DFT results

gas-phase dissociative ionization e⁻ + FeCp(CO) → Fe(CO) + Cp⁺ + 2 e⁻ by B2GP-PLYP-D3(BJ)//ωB97X-D3(BJ) (remark: not checked against measurements; spin-contaminated; a ground state's spin is unsure) -> thermochemical threshold energy at 0 K 11.82 eV
amorphous Ga-Zn oxide (Ga:Zn = 1:5), Zn atom (neighbours O at 1.92, 1.97 and 2.00 Å; H at 1.67 Å; nearest metal Zn at 2.97 Å; 1.67 Å from the defect) at an O vacancy holding one H (charge +1; as H on metal; the missing O was bonded to 4 Zn; nearest metals Zn at 1.7 Å, Zn at 2.1 Å, Zn at 2.8 Å, Zn at 3.2 Å and Zn at 3.6 Å) by r2SCAN ΔSCF (remark: not checked against measurements; a learned potential made the glass; includes a lasting rearrangement of the glass; without the cell's charged background, about 0.2 eV higher per unit of positive charge) -> core-level Zn 2p binding-energy shift (relative to its element's mean in the defect-free film) 0.05 eV
extra Pb atom in amorphous fluorosilicate glass (SiOF) with 7% F, defect charge 0, energetically preferred site of each cell, arithmetic mean over cells by r²SCAN (remark: the glass is a bond-switching model) -> Bader charge of Pb 0.16 e, net spin moment 2 μB
cell of 16 MgO formula units in the NaCl structure with 3 Be substituting for Mg, single quasirandom supercell with P1 symmetry at zero stress, pseudocubic axes a, b, c from shortest to longest by GGA-PBEsol (remark: not checked against measurements) -> lattice constant a 4.166 Å, lattice constant b 4.182 Å, lattice constant c 4.194 Å, volume per formula unit 18.26 Å³, largest deviation of a cell angle from 90° 0.4 degrees
Pb$_{2}$ZrTiO$_{6}$ (lead zirconium titanium oxide) (space group #160), point defect $\mathrm{Na_{i}}$ by DD-RSH-CAM (remark: a lower state may be missing; a further charge may be stable; this method missed its lab check) -> highest stable charge 1 e, lowest stable charge 0.00 e
GaSb (gallium antimonide) (space group #216), 60° perfect dislocation, Burgers vector 1/2⟨110⟩, line along ⟨110⟩, glide plane (111), core structure: Ga core: glide set, with a 5/7 ring and a single period; Sb core: glide set, with a 5/7 ring and its core atoms paired along the line, dipole array with cores 21 Å apart by r²SCAN (remark: the same calculation in HSE06 missed its lab check) -> highest filled level above the bulk valence band (over both cores, with a bulk gap of 0.42 eV) 0.11 eV, lowest empty level above the bulk valence band (over both cores, with a bulk gap of 0.42 eV) 0.24 eV
amorphous-phase Nb$_{2}$O$_{5}$, one H2 molecule, at rest in the deepest energy well of a single cell, centered 2.62 Å from the closest atom of the undisturbed matrix, with a closest contact of 2.45 Å between H and O by r2SCAN+rVV10 (remark: a learned potential made the glass) -> harmonic wavenumber of the guest with the glass held still (highest mode) 4230 cm-1, harmonic wavenumber of the guest with the glass held still (2nd highest mode) 680 cm-1, harmonic wavenumber of the guest with the glass held still (3rd highest mode) 360 cm-1, harmonic wavenumber of the guest with the glass held still (4th highest mode) 280 cm-1, harmonic wavenumber of the guest with the glass held still (5th highest mode) 230 cm-1, harmonic wavenumber of the guest with the glass held still (6th highest mode) 170 cm-1
amorphous Si$_{3}$N$_{4}$ with surface densities of 4.3 NH$_{2}$ and 4.3 NH per nm², reaction [C2H3O2]* + Ti(NMe2)4 → NMe2* + [C2H3O2]Ti(NMe2)3 (Ti(NMe2)4 = tetrakis(dimethylamido)titanium) at a full inhibitor layer of acetic acid (bound by AcOH + NH2* → C2H3O2* + NH3; 4.3 per nm²), 1.16 nm² surface unit cell, gas-phase pressure of 10 Pa by transition-state theory on ωB97M-V//r2SCAN+rVV10 (remark: not checked against measurements; its edge-sharing tetrahedra may be unusually reactive; one patch of a glass that a learned potential made; the slab has a lower form; with estimated vibrations) -> log10 of the rate constant of the reaction from the adsorbed state in s⁻¹ (250 °C) -16.6
antipolar orthorhombic (Pbca) ZrO2 with Ga on 6.25% of the cation sites and Ta on 6.25% of the cation sites, stress-free, one quasi-random Zr28Ga2Ta2O64 cell by r2SCAN+rVV10 (remark: not checked against measurements) -> shortest edge of the pseudocubic cell 5.004 Å, middle edge of the pseudocubic cell 5.061 Å, longest edge of the pseudocubic cell 5.232 Å
CHOH(ads) → COH(ads) + H(ads) on the Cu(111) surface by rev-vdW-DF2 -> C-H distance in the transition state (breaking bond) 1.65 Å, magnitude of the transition state's imaginary frequency (rigid slab) 345 cm-1, net Bader charge on the adsorbate in the transition state -0.45 e, zero-point correction to the forward barrier -0.20 eV
AlSb (aluminum antimonide) (space group #216), shifted (110) APB, laterally displaced from the ideal structure by r²SCAN -> expansion normal to the fault 0.346 Å
slab model of the orthorhombic Pca21 HfO$_{2}$ (110) surface (free-standing, 8 cation layers), polar along c, each face carrying 2 H$_{2}$O per 36 Å² surface cell by one-shot HSE06 on r2SCAN+rVV10 orbitals and geometries (remark: not checked against measurements) -> energy relative to the bulk monoclinic (P21/c) phase and free H2O at 0 K 93.0 meV per cation, energy of the crystal that it was cut from relative to the bulk monoclinic (P21/c) phase 71.9 meV per cation
Si$_{3}$Ge:In (P-4m2, 4.17% of Si sites, [In] = 1.5×10²¹ cm⁻³), ordered alloy, periodic array of neutral dopants, site beside 2 Si and 2 Ge, at the undoped r2SCAN lattice, site symmetry mm2, no spin-orbit coupling by HSE06 on r2SCAN geometries (remark: not checked against measurements; another form is close in energy, and other methods may prefer it) -> spectral weight kept by the unfolded band (at the Fermi surface) 64 %, share of the band on In (at the Fermi surface) 11 %, share of the band on the replaced atom before doping (at the Fermi surface) 2.8 %
(3-aminopropyl)triethoxysilane adsorbed on bare RuO2(110), coverage 0.85 per nm², reacted: split into SiC7H18NO2 (on O and Ru) and C2H5O (on Ru), 1 Si-O bond opened by vdW-DF2 (remark: the same calculation in r2SCAN+rVV10 missed its lab check; other products may be lower) -> reactive adsorption energy from the gas (negative if exothermic) -3.13 eV
clean (100) surface of TiN, reaction Ta(NMe2)5 → Ta(NMe2)4* + NMe2* (Ta(NMe2)5 = pentakis(dimethylamido)tantalum), 1.16 nm² supercell by RPBE//r2SCAN+rVV10 (remark: r2SCAN+rVV10 missed its lab check on barriers; crowded by its periodic images) -> activation barrier (from the adsorbed state) 0.66 eV, transition-state energy (relative to the separated reactants) 2.99 eV
metathesis reaction Ti(CH$_{3}$)Cl$_{3}$ + BH$_{3}$ → TiH(CH$_{3}$)Cl$_{2}$ + BH$_{2}$Cl in the gas phase by collision-limit rate theory on CCSD(T)//ωB97X-D3(BJ) (remark: not checked against measurements; no saddle was found, and the real rate may be far lower; the pair may be trapped as a complex) -> log10 of an upper bound on the rate constant in cm³ molecule⁻¹ s⁻¹ (100 °C, high-pressure limit) -21.5, log10 of an upper bound on the rate constant in cm³ molecule⁻¹ s⁻¹ (200 °C, high-pressure limit) -18.6, log10 of an upper bound on the rate constant in cm³ molecule⁻¹ s⁻¹ (300 °C, high-pressure limit) -16.6, log10 of an upper bound on the rate constant in cm³ molecule⁻¹ s⁻¹ (400 °C, high-pressure limit) -15.3
gas-phase dissociative electron attachment e⁻ + Ga(C5Me5)Me2 → GaMe2⁻ + C5Me5 by PBE0-D3(BJ)//ωB97X-D3(BJ) (remark: not checked against measurements) -> thermochemical threshold energy at 0 K 1.71 eV
isolated neutral Hf–Ir diatomic system, lowest unrestricted SCF solution located by scalar-relativistic r2SCAN -> expectation value of S² (0.45 Å apart) 0.75, expectation value of S² (0.5 Å apart) 0.75, expectation value of S² (0.6 Å apart) 1.76, expectation value of S² (0.7 Å apart) 3.75, expectation value of S² (0.8 Å apart) 3.75, expectation value of S² (0.9 Å apart) 3.75
4H-SiC (space group #186), V_C, polytype 4H, site C_h, q = +2, carrier scattering excluded, direction-averaged by HSE06 (partly with r2SCAN force constants) + T-matrix and Boltzmann transport (remark: the same calculation in r2SCAN missed its lab check on dopants that give free carriers; the defect's scattering is probably a little low; rough, as it's largely extrapolated to long waves; from a small supercell, whose images affect the defect strongly; a lower structure may have been missed; this charge state may not be the stable one) -> lattice thermal conductivity at 300 K (1e21 defects/cm³) 74.7 W/(m K)
amorphous InGaZnO_x (In/Ga/Zn molar ratio 1/3/2), O atom (bonded to 2 Ga and 1 Zn; 3.29 Å from the defect) at interstitial H (charge +1; as a hydroxyl; nearest metals Zn at 2.4 Å, Zn at 2.5 Å, Ga at 2.6 Å, Zn at 2.7 Å and In at 2.7 Å) by r²SCAN (remark: not checked against measurements; a learned potential made the glass; without the cell's charged background, about 0.2 eV higher per unit of positive charge; with the core hole its sign may differ) -> initial-state O 1s binding-energy shift (relative to its element's mean in the defect-free film) -0.12 eV, initial-state O 1s binding-energy shift (relative to the same atom without the defect) 0.21 eV
GaN (gallium nitride), point defect $\mathrm{Si_{Ga}}$, defect charge of +1 by PBEsol (partly with r2SCAN force constants) + T-matrix (remark: not checked against measurements; the defect's scattering is probably a little low; a weak resonance can come from the cell's size) -> resonant phonon-scattering frequency 7.3 THz
Cl-covered Si(001)-(2×1) with rebonded SB step edges, apart from the reacting sites, reaction Cl* + H* → HCl(g) (recombinative desorption) at two neighbouring rebonded atoms at a step's foot (Ge-Cl and Ge-H), 4.73 nm² surface cell by HSE06-D3(BJ)//r2SCAN+rVV10 with a ωB97M-V cluster correction (remark: not checked against measurements; a state with two lone dangling bonds may have a lower, spin-polarized form) -> reaction energy (to the adsorbed products, before desorption) 1.90 eV
Si$_{40}$O$_{40}$N$_{18}$C$_{10}$H$_{14}$ model of amorphous SiOCN with 11 at.% hydrogen, one HCl molecule, at one cell's bottleneck, in a ring of 8 Si, 1 C, 2 N and 5 O atoms, centred 2.19 Å from the nearest atom of the undisturbed glass, closest contact H to H 2.09 Å by transition-state theory on r2SCAN+rVV10 (remark: not checked against measurements; the glass is a bond-switching model; may hold only below about 10^3 Pa; for the intact gas, which may also react with the glass; uncertain by an order of magnitude or more; a real film may be far more permeable) -> log10 of the permeability in mol/(m s Pa) (that cell's, dilute gas, 25 °C) -24.1
aqueous GaCl$_{2}$(H$_{2}$O)-AsH$_{2}$ + HF reaction (Ga–As cleavage, GaAs cluster model), 3 extra explicit H2O, [etchant] = 1 M, incoming ligand coordinates to the metal first by r2SCAN-D4/SMD//B3LYP-D4 (remark: this method missed its lab check; includes the metal's uptake of water; the metal may hold too few waters) -> Gibbs energy of the reactant complex relative to the separated reactants (25 °C) 1.2 kJ/mol, Gibbs energy of the first transition state relative to the separated reactants (Ga-F forms and H transfer, 25 °C) 22.8 kJ/mol, Gibbs energy of the first intermediate relative to the separated reactants (with the bond whole and a new group other than water on the metal, 25 °C) -5.6 kJ/mol, Gibbs energy of the second transition state relative to the separated reactants (H transfer, 25 °C) 33.4 kJ/mol, Gibbs energy of the second intermediate relative to the separated reactants (with the bond whole and a new group other than water on the metal, 25 °C) 5.8 kJ/mol, Gibbs energy of the product complex relative to the separated reactants (25 °C) -12.8 kJ/mol